DFT results

crystal, system, theory, remark, result
amorphous SiO2 with 4.1 OH per nm², "reaction (O)2Sn(NMe2)2* + H2O → (O)2Sn(NMe2)(OH)* + HNMe2 (co-reactant's ligand exchange; following O-H* + Sn(NMe2)4 → O-Sn(NMe2)3* + HNMe2 and then O-H* + O-Sn(NMe2)3* → (O)2Sn(NMe2)2* + HNMe2; the grafted Sn is bonded to two O of the surface), 1.45 nm² cell", HSE06-D3(BJ)//r²SCAN+rVV10 with a ωB97M-V cluster correction, not checked against measurements; one patch of a glass that a learned potential made, "adsorption energy E_ads of the reactant (negative = exothermic) -0.74 eV; E(separated products) − E(separated reactants) -0.04 eV; net energy change for adsorption plus surface reaction, starting from separated reactants and excluding product desorption -1.53 eV; energy of desorption of the volatile reaction product 1.49 eV"
"zinc-blende ZnS(110), one H2S per top Zn site, one third split into SH and H", "reaction S-H* + InMe3 → S-InMe2* + CH4 (first ligand exchange), 1.22 nm² cell", rev-vdW-DF2//r²SCAN+rVV10, not checked against measurements, "E_ads before reaction (negative = bound) -0.73 eV; energy of reaction between isolated reactants and isolated products -2.45 eV; E_rxn with the gaseous product still adsorbed, relative to the separated reactants -2.63 eV; desorption energy of the volatile product 0.18 eV"
F-covered bixbyite In2O3(111) with 3.4 F atoms per nm², "ligand transfer F* + SiCl4 → Cl* + SiFCl3, which hands Cl to a top In atom (originally bonded to 3 O and 3 F), 1.78 nm² cell", ωB97M-V//r²SCAN+rVV10, not checked against measurements; the reagent may bind far more strongly at the surface's O, E_ads before reaction (negative = bound) -0.52 eV
bare GaSb(110), "etch step NF3(g) → F (on 1 Ga) + NF2 (on 1 Sb) (NF3 breaking its N-F bond), 1.58 nm² cell", RPBE//r²SCAN+rVV10, not checked against measurements, adsorption energy E_ads before reaction (negative = exothermic) 0.14 eV; energy change on forming the product from the separated reactants -1.59 eV